Simulation summary

B3LYP-D4/C-PCM predicts that the aqueous cleavage of the Nb-N bond of NbO(OH)2-NHNbO(OH)2 (a cluster model of the oxidised surface of a nitride of Nb) by HF2⁻ (3 further explicit waters, etchant at 1 mol/L, a path on which the metal first binds the new group) (remark: this method missed its lab check; the metal has fewer neighbors than in many solids, so may react far more easily than its film; the metal may hold too few waters; ωB97M-V's barriers on metals are below measured ones; forms with a further bridge, which can be much lower, were left out) has a Gibbs free energy increase at 25 °C between the two points that define the ωB97M-V barrier of 21.3 kJ mol⁻¹.
B3LYP-D4/C-PCM predicts that the SiF-NH + F⁻ reaction (aq, Si–N cleavage, corner site of the Si4(NH)6 cage model of silicon nitride, other corners bearing H) (3 additional explicit water molecules, 1 M etchant, associative mechanism) (remark: this method missed its lab check; ωB97M-V's Si-N barriers are far below those from measured etch rates) has a Gibbs free energy increase at 25 °C between the two points that define the ωB97M-V barrier of 52.5 kJ mol⁻¹.
B3LYP-D4/C-PCM gives the aqueous Si(OH)3-OSiH3 + H2SO4 reaction (Si–O cleavage, SiO2 cluster model) (3 additional explicit water molecules, 1 M preassociated etchant, associative pathway) (remark: this method missed its lab check) a Gibbs free energy increase at 25 °C between the two points that define the ωB97M-V barrier of 66.0 kJ mol⁻¹.
B3LYP-D4/C-PCM predicts that the aqueous cleavage of the Zn-O bond of Zn(OH)(H2O)2-OGa(OH)2(H2O) (a cluster model of an oxide of In, Ga, Zn or Sn, such as IGZO or ITO) by oxalic acid (3 further explicit waters, etchant at 1 mol/L, a path on which the metal first binds the new group) (remark: this method missed its lab check; the metal has fewer neighbors than in many solids, so may react far more easily than its film; the metal may hold too few waters; ωB97M-V's barriers on metals are below measured ones; forms with a further bridge, which can be much lower, were left out) has a Gibbs free energy increase at 25 °C between the two points that define the ωB97M-V barrier of 27.4 kJ mol⁻¹.
B3LYP-D4/C-PCM gives wet-chemical oxidation of the Ge–Ge bond in the germanium model Ge(GeH3)(OH)2-GeH3 with aqueous Cl2 as the oxidant (single-step oxidation in 1 M etchant, 3 extra water molecules treated explicitly) (remark: this method missed its lab check; ωB97M-V's barriers for Ge and SiGe are far above those from measured etch rates) a Gibbs free energy increase at 25 °C between the two points that define the ωB97M-V barrier of 62.3 kJ mol⁻¹.
B3LYP-D4/C-PCM gives aqueous Si-N bond rupture in the Si(OSiH3)2(NH2)-NHSiH3 cluster model of Si oxynitride with HF and H3O⁺ as co-reactants (3 additional explicit water molecules, 1 M preassociated etchant, associative pathway) (remark: this method missed its lab check; probably overstates the barrier, as another protonated group would leave first; another path, with a much lower barrier, may be taken instead; ωB97M-V's Si-N barriers are far below those from measured etch rates) a Gibbs free energy increase at 25 °C between the two points that define the ωB97M-V barrier of 29.3 kJ mol⁻¹.
B3LYP-D4/C-PCM gives the reaction in water in which HO2⁻ retains its O–O bond while cleaving the Si–O bond of a Si(OH)3-OSi(OH)3 cluster used to model SiO2 (3 additional explicit water molecules, 1 M etchant, associative mechanism) (remark: this method missed its lab check) a Gibbs free energy increase at 25 °C between the two points that define the ωB97M-V barrier of 72.8 kJ mol⁻¹.
B3LYP-D4/C-PCM gives the aqueous cleavage of the Si-O bond of Si(OH)3-OPO(OH)2 (a cluster model of phosphosilicate glass) by HF (3 further explicit waters, etchant at 1 mol/L, associative path) (remark: this method missed its lab check) a Gibbs free energy increase at 25 °C between the two points that define the ωB97M-V barrier of 44.6 kJ mol⁻¹.
B3LYP-D4/C-PCM predicts that Ge–F bond cleavage in [GeF4-F]⁻ by OH⁻ in aqueous solution (3 additional explicit water molecules, 1 M etchant, associative mechanism) (remark: this method missed its lab check; continuum solvation is poor at so high a charge) has a Gibbs free energy increase at 25 °C between the two points that define the ωB97M-V barrier of 58.9 kJ mol⁻¹.
B3LYP-D4/C-PCM predicts that the aqueous cleavage of the Si-O bond of Si(CH3)3-OSi(OH)3 (a cluster model of a silylated oxide or low-k film) by water (helped by acetic acid) (direct reaction in 1 M etchant without forming an adduct, 3 extra explicit solvent waters) (remark: this method missed its lab check) has a Gibbs free energy increase at 25 °C between the two points that define the ωB97M-V barrier of 93.6 kJ mol⁻¹.
B3LYP-D4/C-PCM gives the aqueous-phase reaction of two molecules of HF with the Si model cluster SiH(SiH3)2-SiH3 that breaks the Si–Si bond (3 additional explicit water molecules, 1 M preassociated etchant, associative pathway) (remark: this method missed its lab check) a Gibbs free energy increase at 25 °C between the two points that define the ωB97M-V barrier of 153.1 kJ mol⁻¹.
B3LYP-D4/C-PCM gives the wet-etch step in which aqueous HF2⁻ breaks the In-As bond of the InAs cluster model In(OH)2(H2O)-AsH2 (3 additional explicit H₂O, etchant at 1 mol L⁻¹, path starting with binding of the new group at the metal center) (remark: this method missed its lab check; the metal has fewer neighbors than in many solids, so may react far more easily than its film; the metal may hold too few waters; ωB97M-V's barriers on metals are below measured ones) a Gibbs free energy increase at 25 °C between the two points that define the ωB97M-V barrier of 100.7 kJ mol⁻¹.
B3LYP-D4/C-PCM gives the aqueous cleavage of the Ge-O bond of GeH(GeH3)2-OH (a cluster model of germanium) by HF with H3O⁺ (3 additional explicit water molecules, 1 M preassociated etchant, associative pathway) (remark: this method missed its lab check; rough, as its top isn't a saddle) a Gibbs free energy increase at 25 °C between the two points that define the ωB97M-V barrier of 14.0 kJ mol⁻¹.
B3LYP-D4/C-PCM predicts that the aqueous oxidation of the Ge-Ge bond of Ge(SiH3)2(OH)-GeH3 (a cluster model of SiGe) by HO2⁻ (3 further explicit waters, etchant at 1 mol/L, one-step oxidation) (remark: this method missed its lab check; ωB97M-V's barriers for Ge and SiGe are far above those from measured etch rates) has a Gibbs free energy increase at 25 °C between the two points that define the ωB97M-V barrier of 70.7 kJ mol⁻¹.
B3LYP-D4/C-PCM gives the nucleophilic cleavage of the Si–Si bond by HO2⁻(aq) (O–O intact) in the silicon model cluster Si(SiH3)(OH)2-SiH3 (3 additional explicit water molecules, 1 M etchant, associative mechanism) (remark: this method missed its lab check) a Gibbs free energy increase at 25 °C between the two points that define the ωB97M-V barrier of 41.3 kJ mol⁻¹.
B3LYP-D4/C-PCM predicts that the cleavage of the Si–N bond of the silicon nitride cluster model Si(NHSiH3)3-NH2 by HF in aqueous solution (3 additional explicit water molecules, 1 M etchant, associative mechanism) (remark: this method missed its lab check; ωB97M-V's Si-N barriers are far below those from measured etch rates) has a Gibbs free energy increase at 25 °C between the two points that define the ωB97M-V barrier of 17.7 kJ mol⁻¹.
B3LYP-D4/C-PCM predicts that the aqueous cleavage of the Si-N bond of Si(CH2SiH3)(OH)2-NHSiH3 (a cluster model of SiCN) by water (3 further explicit waters, in pure water, direct path with no adduct) (remark: this method missed its lab check; ωB97M-V's Si-N barriers are far below those from measured etch rates) has a Gibbs free energy increase at 25 °C between the two points that define the ωB97M-V barrier of 96.6 kJ mol⁻¹.
B3LYP-D4/C-PCM gives Ge–Si bond oxidation in Ge(SiH3)3-SiH3 (SiGe cluster model) by aqueous H2O2 (single-step oxidation in 1 M etchant, 3 extra water molecules treated explicitly) (remark: this method missed its lab check; ωB97M-V's barriers for Ge and SiGe are far above those from measured etch rates) a Gibbs free energy increase at 25 °C between the two points that define the ωB97M-V barrier of 129.4 kJ mol⁻¹.
B3LYP-D4/C-PCM gives the wet-etch step in which HF and H3O⁺ in water jointly break the Si-O bond of the SiO2 cluster model Si(OH)F2-OSi(OH)3 (3 additional explicit water molecules, 1 M preassociated etchant, associative pathway) (remark: this method missed its lab check) a Gibbs free energy increase at 25 °C between the two points that define the ωB97M-V barrier of 43.9 kJ mol⁻¹.
B3LYP-D4/C-PCM gives the aqueous cleavage of the Si-N bond of Si(NH2)3-NH2 (a cluster model of silicon nitride) by water (helped by NH3) (3 further explicit waters, etchant at 1 mol/L, associative path) (remark: this method missed its lab check; ωB97M-V's Si-N barriers are far below those from measured etch rates) a Gibbs free energy increase at 25 °C between the two points that define the ωB97M-V barrier of 75.5 kJ mol⁻¹.
B3LYP-D4/C-PCM predicts that the aqueous Ga(OH)2(H2O)-SbH2 + HCl reaction (Ga–Sb cleavage, GaSb cluster model) (3 extra explicit H2O, [preassociated etchant] = 1 M, via initial coordination of the entering group to the metal) (remark: this method missed its lab check; the metal has fewer neighbors than in many solids, so may react far more easily than its film; the metal may hold too few waters; ωB97M-V's barriers on metals are below measured ones) has a Gibbs free energy increase at 25 °C between the two points that define the ωB97M-V barrier of 99.5 kJ mol⁻¹.
B3LYP-D4/C-PCM predicts that the aqueous cleavage of the Si-O bond of SiH-O at a corner of the cage Si4O6, whose other corners bear H (a cluster model of hydrogen silsesquioxane) by HF2⁻ (3 additional explicit water molecules, 1 M etchant, associative mechanism) (remark: this method missed its lab check; rough, as its top isn't a saddle) has a Gibbs free energy increase at 25 °C between the two points that define the ωB97M-V barrier of 25.8 kJ mol⁻¹.
B3LYP-D4/C-PCM predicts that the aqueous cleavage of the Ge-H bond of GeH(GeH3)F-H (a cluster model of germanium) by OH⁻ (3 further explicit waters, etchant at 1 mol/L, associative path) (remark: this method missed its lab check; rough, as its top isn't a saddle; ωB97M-V's barriers for Ge and SiGe are far above those from measured etch rates) has a Gibbs free energy increase at 25 °C between the two points that define the ωB97M-V barrier of 104.6 kJ mol⁻¹.
B3LYP-D4/C-PCM predicts that the Si–O bond-breaking reaction of Si(OH)2F-OSiH3 (SiO2 cluster model) in water with NH2OH as the O-nucleophile (3 additional explicit water molecules, 1 M etchant, associative mechanism) (remark: this method missed its lab check) has a Gibbs free energy increase at 25 °C between the two points that define the ωB97M-V barrier of 79.0 kJ mol⁻¹.
B3LYP-D4/C-PCM gives Si–C scission (cluster: Si(CH3)3-CH3, model for: low-k OSG, etchant: aq. OH⁻) (direct reaction in 1 M etchant without forming an adduct, 3 extra explicit solvent waters) (remark: this method missed its lab check; B3LYP-D4 and ωB97M-V disagree, so the saddle may be misplaced) a Gibbs free energy increase at 25 °C between the two points that define the ωB97M-V barrier of 204.9 kJ mol⁻¹.
B3LYP-D4/C-PCM predicts that the reaction of the F⁻ anion with Si(OH)3–OSi(OH)3 (model compound for SiO2) that cleaves the Si–O linkage in water (1 further explicit water, etchant at 1 mol/L, associative path) (remark: this method missed its lab check; with so few waters the separated reactants lie too high, so the etchant seems too reactive) has a Gibbs free energy increase at 25 °C between the two points that define the ωB97M-V barrier of 62.5 kJ mol⁻¹.
B3LYP-D4/C-PCM predicts that the aqueous oxidation of the Si-Si bond of Si(OH)-Si at a corner of a ten-atom cage cut from silicon and capped with H, as on a (111) face (a cluster model of silicon) by HO2⁻ (3 further explicit waters, etchant at 1 mol/L, multistep oxidation) (remark: this method missed its lab check) has a Gibbs free energy increase at 25 °C between the two points that define the ωB97M-V barrier of 49.3 kJ mol⁻¹.
B3LYP-D4/C-PCM gives In–N bond oxidation in In(OH)2(H2O)-NH2 (InN cluster model) by aqueous Br2 (extra explicit H2O: 3, etchant: 1 mol/L, reaction type: multistep oxidation) (remark: this method missed its lab check; rough, as its top isn't a saddle; the metal has fewer neighbors than in many solids, so may react far more easily than its film; the metal may hold too few waters; ωB97M-V's barriers on metals are below measured ones) a Gibbs free energy increase at 25 °C between the two points that define the ωB97M-V barrier of 69.5 kJ mol⁻¹.
B3LYP-D4/C-PCM predicts that AcOOH oxidation in aqueous medium of the Si–Ge bond in a cluster mimicking SiGe beneath a native oxide film (Si(OSiH3)(GeH3)2-GeH3) (single-step oxidation in 1 M etchant, 3 extra water molecules treated explicitly) (remark: this method missed its lab check; ωB97M-V's barriers for Ge and SiGe are far above those from measured etch rates) has a Gibbs free energy increase at 25 °C between the two points that define the ωB97M-V barrier of 88.6 kJ mol⁻¹.
B3LYP-D4/C-PCM predicts that the wet-etch step in which aqueous OH⁻ breaks the Ga-P bond of the GaP cluster model Ga(OH)2(H2O)-PH2 (3 extra explicit H2O, [etchant] = 1 M, hydrolysis pathway) (remark: this method missed its lab check; the metal has fewer neighbors than in many solids, so may react far more easily than its film; the metal may hold too few waters; ωB97M-V's barriers on metals are below measured ones) has a Gibbs free energy increase at 25 °C between the two points that define the ωB97M-V barrier of 104.7 kJ mol⁻¹.
B3LYP-D4/C-PCM gives the aqueous cleavage of the Ge-O bond of Ge(OH)3-OSiH3 (a cluster model of SiGe's oxide) by HO2⁻ (keeping its O-O bond) (3 additional explicit water molecules, 1 M etchant, associative mechanism) (remark: this method missed its lab check) a Gibbs free energy increase at 25 °C between the two points that define the ωB97M-V barrier of 36.5 kJ mol⁻¹.
B3LYP-D4/C-PCM predicts that the aqueous Si(OH)2F-OSi(OH)3 + HCl reaction (Si–O cleavage, SiO2 cluster model) (3 additional explicit water molecules, 1 M preassociated etchant, associative pathway) (remark: this method missed its lab check) has a Gibbs free energy increase at 25 °C between the two points that define the ωB97M-V barrier of 86.4 kJ mol⁻¹.